Simulation summary

[HSEsol] Cu16Hg8Si7PoTe32 (Cm): magnetization M = 0.00 μ_B/atom
[r2SCAN] ZrTi₁₁O₂₄ (Cm): magnetization M = 0.00 μ_B/atom
[r2SCAN] Ru₃Ta₄O₁₄ (P4₂/mnm) (remark: the magnetic order is undecided): magnetization M = 0.10 μ_B/atom
[r2SCAN+D4] Te₃S₂O₁₅ (C2/c): magnetization M = 0.00 μ_B/atom
[r2SCAN] Ru₃OsP₄ (Pm): magnetization M = 0.03 μ_B/atom
[r2SCAN] TaGaAl₂ (I4̄m2): magnetization M = 0.00 μ_B/atom
[r2SCAN] CsBa₃HfTa₂O₉(BO₃) (P4bm): magnetization M = 0.00 μ_B/atom
[r2SCAN] K₂Sc₆Se₃S₆ (P3̄1m): magnetization M = 0.00 μ_B/atom
[r2SCAN] KCa₂La₂Fe₂TiSbO₁₂ (P1̄) (remark: the magnetic order is undecided): magnetization M = 0.24 μ_B/atom
[r2SCAN] PbZrO₄ (P2₁): magnetization M = 0.00 μ_B/atom
[r2SCAN] LiGeNbO5 (Pnma): magnetization M = 0.00 μ_B/atom
[PBE0] tungstia (P6₃cm): magnetization M = 0.00 μ_B/atom
[r2SCAN+U] TiVO₄ (P4̄2₁m): magnetization M = 0.00 μ_B/atom
[r2SCAN+rVV10] K3TlTiO2F4 (Cm): magnetization M = 0.00 μ_B/atom
[r2SCAN+rVV10] MgInO(PO₄) (Pnma): magnetization M = 0.00 μ_B/atom
[HSE06] BAs (P63mc): magnetization M = 0.00 μ_B/atom